Simulation summary

At the r2SCAN+rVV10 with PBEsol's Born charges and ε∞ level, a (001)-oriented rock-salt MgO/CaO superlattice (3 and 1 cation planes in turn, stress-free, space group P4/mmm, pseudocubic axes a ≤ b, single domain at 0 K and fixed strain) (remark: not checked against measurements; r2SCAN+rVV10 misses the rise in permittivity seen in real (Be,Mg)O films) shows a mean static relative permittivity of 16.1, a static k value (out of plane) of 14.6, a total (electronic + ionic) dielectric constant along a of 16.9, a zero-frequency dielectric constant for E ∥ b of 16.9 and a static k value in the c direction of 14.6. According to PW6B95-D3(BJ)//ωB97X-D3(BJ), the gas-phase reaction MoO2Br2 + Si(OCH3)(OSiH3)3 → MoO2(OSi(OSiH3)3)Br + CH3Br (second reactant: a molecular model of a methoxy group; surface modeled: silica) (remark: not checked against measurements) has a Δ$_{r}$H(298 K) of -30.5 kJ/mol. At the ωB97M-V//ωB97X-D3(BJ) level, the gas-phase reaction CoCp(CO) + C6H5OH → CoH(OC6H5)Cp(CO) (second reactant: a molecular model of a phenolic hydroxyl; surface modeled: an oxidised carbon mask, or a resist) (remark: not checked against measurements) shows a ΔH‡ (298 K, singlet path, vs. separated reactants) of 93.2 kJ/mol. At the LDA level, monoclinic (P21/c) Hf$_{0.5}$Zr$_{0.5}$O$_{2}$ with Gd on 3.12% and Ga on 3.12% of cation sites and compensating vacancies on 1.56% of O sites (stress-free, Hf$_{15}$Zr$_{15}$GdGaO$_{63}$ SQS supercell, one configuration) (remark: not checked against measurements) shows a mean optical dielectric constant of 5.08.